| Crystal | Space group | Case | Method | Remark | Result |
|---|---|---|---|---|---|
| Rh (elemental rhodium) | Fm-3m, No. 225 | Pd randomly substituted for Rh, N_defects/N_sites = 25.0/100, static ions, directional average | r2SCAN + Kubo-Greenwood on PBEsol geometries | - | residual resistivity 13.8 μΩ cm; residual resistivity per defect concentration 0.55 μΩ cm per % of sites |
| Cu (copper) | Fm-3m, No. 225 | Nb randomly substituted for Cu, N_defects/N_sites = 5.8/100, static ions, directional average | PBEsol + Kubo-Greenwood | - | residual resistivity 88.7 μΩ cm; residual resistivity per defect concentration 15 μΩ cm per % of sites |
| amorphous W48N12O40 | - | melt-quenched, atoms at rest | r2SCAN + Kubo-Greenwood on PBEsol geometries | this method missed its lab check on glasses; the true value may be far higher, owing to localization; a learned potential made the glass | residual resistivity 443 μΩ cm |
| TiSi2 (titanium disilicide) | Fddd, No. 70 | Cl randomly substituted for Si, Si-site fraction 18%, overall site fraction 11.9/100, no phonons, direction-averaged | LDA + Kubo-Greenwood on PBEsol geometries | - | residual resistivity 165 μΩ cm; residual resistivity per defect concentration 14 μΩ cm per % of sites |
| Ru2Al3 | I4/mmm | antisite disorder, long-range order parameter 0.00, where 1 is ordered and 0 random, begun with parallel moments, atoms at rest, averaged over directions, two spin channels in parallel | r2SCAN + Kubo-Greenwood on PBEsol geometries | not checked against measurements; spin mixing could raise it; the lattice partly rebuilt itself on relaxing; a cell changed shape, which a film might not allow; this functional tends to overestimate metals' moments; relaxed without spin | residual resistivity 225 μΩ cm |
| RuAl | Pm-3m | randomly placed Ti atoms on Al sites, 6.1 per 100 lattice sites, or 12% of the Al sites, atoms at rest, averaged over directions | LDA + Kubo-Greenwood on PBEsol geometries | - | residual resistivity 19.1 μΩ cm; residual resistivity per defect concentration 3.1 μΩ cm per % of sites |
| NiAl | Pm-3m | randomly placed Sb atoms on Al sites, 2.8 per 100 lattice sites, or 6% of the Al sites, atoms at rest, averaged over directions | r2SCAN + Kubo-Greenwood on PBEsol geometries | - | residual resistivity 5.3 μΩ cm; residual resistivity per defect concentration 1.9 μΩ cm per % of sites |
| CuAl2 (copper dialuminide) | I4/mcm, No. 140 | S randomly substituted for Al, Al-site fraction 9%, overall site fraction 6.2/100, no phonons, direction-averaged | LDA + Kubo-Greenwood on PBEsol geometries | many defects may have changed form on relaxing | residual resistivity 54.0 μΩ cm; residual resistivity per defect concentration 8.7 μΩ cm per % of sites |